First-principles data

Calculations on the (001) surface plane of VNaF4 (#14) (3.7 Å film) with PBEsol+DMFT yield a largest long-lived d-shell local moment in the paramagnetic state of 1.966 Bohr magnetons and a largest unscreened (instantaneous) d-shell local moment of 2.091 Bohr magnetons.

With PBEsol+DMFT, we obtain for Ni5MgP2 (#71) a largest long-lived d-shell local moment in the paramagnetic state of 0.085 Bohr magnetons, a largest unscreened (instantaneous) d-shell local moment of 0.986 Bohr magnetons and a mass enhancement m*/m of 1.311.